{"compound": "Ge(111) saturated with one H on every outermost Ge atom", "system": "reaction Ge-H* + Hf(NMe2)4 → Ge-Hf(NMe2)3* + HNMe2 (ligand exchange on a hydrogen-ended surface), 1.25 nm² surface cell", "method": "r2SCAN+rVV10", "length of the new Hf-Ge bond in the product [Å]": 2.80}